* bare (10-10) surface of AlN, etch step *AlBr + HBr(g) → *AlBr-Br + H (on 1 N) (HBr splitting its H-Br bond; once the site has reacted with 1 HBr), 0.93 nm² cell: HSE06-D3(BJ)//r²SCAN+rVV10 calculated E_gap (thin slab, incl. surface states, before reaction) 3.73 eV, vacuum-aligned HOMO level of the starting slab -6.75 eV, vacuum-aligned LUMO level of the starting slab -3.02 eV